DFT results

Sr2Ir2CdSi (P4mm) / HSE06 hybrid DFT / atomic volume 24.7 Å³/atom
SrBi2O4 (R-3m) / DD-r²SCANH / calculated minimum direct band gap 4.324 eV
NbFe5 (F-43m), pressure: 6 GPa / HSE06 hybrid DFT / magnetic moment 2.17 μB/atom
Ta5Cu (P4/mmm) / r2SCAN meta-GGA / (ρλ)_c 16.04 10⁻¹⁶ Ω m²